DFT results

At the optB88-vdW//r2SCAN+rVV10 level, the reaction W-[C4H11Si]* + HfCl4 → W-HfCl3* + [C4H11Si]Cl at a full inhibitor layer of butylsilane (bound by SiH3(nBu) → SiC4H11* + ½ H2; 4.7 per nm²) on clean (110) surface of tungsten (1.48 nm² cell) (remark: not checked against measurements; from a constrained structure, not a true saddle) shows a ΔETS (vs. separated reactants) of 2.54 eV and an activation barrier from the adsorbed state of 3.03 eV.

At the HSE06-D3(BJ)//r2SCAN+rVV10 level, the reaction Hf(NMe2)4 → HfC8H24N4(H)* (in which the surface's O-H bond parts, with what it took from the surface in brackets; Hf(NMe2)4 = tetrakis(dimethylamido)hafnium) at a full inhibitor layer of isopropanol (bound by iPrOH + OH* → C3H7O* + H2O; 5.0 per nm²) on a-HfO₂ (6.7 OH/nm²) (1.19 nm² cell) (remark: not checked against measurements; one patch of a glass that a learned potential made) shows a ΔETS (vs. separated reactants) of 1.47 eV and an activation barrier from the adsorbed state of 2.24 eV.